DFT results

Task: estimate the HSE06 result for β-lead dioxide (space group No. 136).
Answer: net moment 0.00 μB/atom

Q: What does r²SCAN+rVV10 give for NaTi₃VO₃ (space group No. 160)?
A: The net moment is 0.00 μB/atom.

Q: What does r2SCAN give for La₃InB (space group No. 221)?
A: The net moment is 0.00 μB/atom.

Q: What does r²SCAN+rVV10 give for CsAgTe (space group P-1)?
A: The net moment is 0.00 μB/atom.

Q: What does vdW-DF3-opt2 give for Li2(NH3)Te (space group C2/m)?
A: The net moment is 0.00 μB/atom.

Task: estimate the r²SCAN+U result for Mn₄V₂O₉ (space group No. 165).
Answer: net moment 0.00 μB/atom

Task: estimate the r²SCAN+rVV10 result for GaAl₂As₃ (space group No. 9).
Answer: net moment 0.00 μB/atom

Q: What does r²SCAN+rVV10 give for Rb₅Al₁₃O₂₂ (space group No. 146)?
A: The net moment is 0.00 μB/atom.

Q: What does r²SCAN+rVV10 give for CsRbSc₂O₄ (space group No. 129)?
A: The net moment is 0.00 μB/atom.

Task: estimate the r2SCAN result for Ba₂Pt (space group No. 164).
Answer: net moment 0.00 μB/atom

Q: What does r2SCAN give for Fe9GaGe2 (space group P63/mmc)?
A: The net moment is 1.90 μB/atom.

Task: estimate the r2SCAN result for tungsten trioxide (space group No. 165).
Answer: net moment 0.00 μB/atom

Task: estimate the HSEsol result for Li3ThSnAs3 (space group R-3m).
Answer: net moment 0.00 μB/atom

Q: What does r²SCAN+rVV10 give for ordered Mg₀.₂₅Hg₀.₇₅Te (space group No. 215)?
A: The net moment is 0.00 μB/atom.

Task: estimate the r2SCAN result for Ta₂Nb₂C₃Sb₂ (space group No. 164).
Answer: net moment 0.00 μB/atom

Task: estimate the r2SCAN result for Sm₄Re₃Al₅ (space group No. 38) (remark: 4f moments left out).
Answer: net moment 0.00 μB/atom

Q: What does PBEsol give for NiCu₄₇Ge₆ (space group No. 6)?
A: The net moment is 0.00 μB/atom.

Q: What does r²SCAN+rVV10 give for Mn₃Pd₂ (space group No. 10)?
A: The net moment is 0.00 μB/atom.

Task: estimate the r²SCAN+rVV10 result for TaNbMoBAs (space group No. 63).
Answer: net moment 0.00 μB/atom

Q: What does r2SCAN give for MgFeSi₂N₄ (space group No. 4)?
A: The net moment is 0.00 μB/atom.

Task: estimate the r²SCAN+rVV10 result for PbMg₆Se₈ (space group No. 225).
Answer: net moment 0.00 μB/atom

Task: estimate the r2SCAN result for Ni6Sn5 (space group C2/c).
Answer: net moment 0.00 μB/atom

Task: estimate the r²SCAN+rVV10 result for Ga₂AlSe₃ (space group No. 162).
Answer: net moment 0.00 μB/atom

Task: estimate the r2SCAN result for MnFe₃Si₄ (space group No. 229).
Answer: net moment 0.00 μB/atom